{"formula": "Ti₂Si₅C₇", "sg": "R3m", "case": "N_C center (site 6 of 7), 14.3% N", "xc": "LAK", "remark": "doubtful", "total magnetization of the cell [μB]": 0.309, "max. atomic spin moment ms [μB]": 0.302}
{"formula": "CaCu₂O₃", "sg": "Pmmn", "xc": "TM", "DOS near EF (about ±0.4 eV) [states/eV per atom]": 0.280}
{"formula": "Sc₄Ge₂N", "sg": "I4/mmm", "case": "S_N center, 1 in 5", "xc": "DFT-r2SCAN", "DOS near EF (about ±0.4 eV) [states/eV per atom]": 0.637}
{"formula": "Ti₃NiAg₂Al₁₅", "sg": "Cm", "xc": "DFT-HSE06", "DOS near EF (about ±0.4 eV) [states/eV per atom]": 0.353, "TiNiAl₅–TiAgAl₅ mixing energy (R3m endmembers as reference) [meV atom⁻¹]": 12.76}
{"formula": "Ir₃Rh", "case": "(111) thin film, about 9 Å thick, with Zr for the outermost Rh", "xc": "DFT-HSE06", "remark": "doubtful", "DOS near EF (about ±0.2 eV) [states/eV per atom]": 0.639}
{"formula": "HfSn₂GeO₈", "sg": "Cmmm", "case": "neutral v_Sn center, 24-atom cell", "xc": "HISS", "calculated gap between the highest occupied and lowest unoccupied levels [eV]": 2.042, "total magnetization of the cell [μB]": 4, "max. atomic spin moment ms [μB]": 0.978}
{"formula": "BaMn₂Bi₂", "sg": "I4/mmm", "case": "Se_Bi center, 1 in 10", "xc": "PBEsol+DMFT", "remark": "not the ground state", "maximum dynamically screened moment of a d shell in the paramagnetic state [μB]": 3.944, "max. instantaneous d moment [μB]": 4.014}
{"formula": "HfPt₈", "sg": "I4/mmm", "case": "neutral v_Pt center (next to 2 Hf and 10 Pt), 27-atom cell, Pt-rich", "xc": "r2SCAN-L", "remark": "doubtful: it includes the strain energy of another functional's geometry", "formation enthalpy [eV]": 0.8}
{"formula": "Y4GaN3", "sg": "P63/mmc", "case": "neutral Ga-on-Y antisite (6-fold site), 48-atom cell", "xc": "r2SCAN+D3(BJ)", "DOS near EF (about ±0.4 eV) [states/eV per atom]": 0.246}
{"formula": "SrBeAsH", "sg": "P3m1", "xc": "r2SCAN+D3(BJ)", "CBM effective mass [m₀]": 0.57}
{"formula": "Ba₈RhPt₃", "sg": "R3̄m", "case": "neutral Oᵢ center, 24-atom cell, from the pure elements", "xc": "DFT-HSE06", "remark": "doubtful: it includes the strain energy of another functional's geometry", "formation enthalpy [eV]": -3.5}
{"formula": "rutile SnO₂", "sg": "P4₂/mnm", "case": "(101) surface, 8.0 Å film", "xc": "DFT (LDA)", "remark": "doubtful: it includes the strain energy of another functional's geometry", "surface energy σ [J m-2]": 1.9}